Computed values

Crystal & Space group & Case & Theory & Average volume per atom [Å³/atom] \\
\hline
orthorhombic MnZn$_5$ & Cmmm, orthorhombic & - & r2SCAN & 13.9 \\
orthorhombic Al$_2$S$_3$ & Imm2, orthorhombic & - & PBEsol & 21.3 \\
HfSnO4 & Cmmm & - & r2SCAN+D3(BJ)-ATM & 12.3 \\
As4Se4I3Br & Cm & - & MACE-MPA-0+D3(BJ) (machine-learned potential) & 29.2 \\
tetragonal PbSe$_2$ & I4/mcm, tetragonal & at 1 gigapascals & r2SCAN & 26.8 \\
Li2YScSeS3 & Pm & - & vdW-DF-cx & 19.4 \\
Au2Al & I4/mcm & - & SevenNet-0 (machine-learned potential) & 18.6 \\
monoclinic BiSbGeO$_5$ & Cm, monoclinic & +0.8% [001] uniaxial strain & r2SCAN+SOC & 14.7 \\
tetragonal Sc$_3$Pd$_2$Cu & P4/mmm, tetragonal & - & PET-OMat-S (machine-learned potential) & 17.9 \\
orthorhombic In$_5$P$_3$As$_2$ & Imm2, orthorhombic & - & optB88-vdW & 27.6 \\
W3Mo3Pt2 & P-4m2 & - & HSE06 & 15.3 \\
triclinic TiBrCl$_2$ & P1, triclinic & - & LDA & 21.5 \\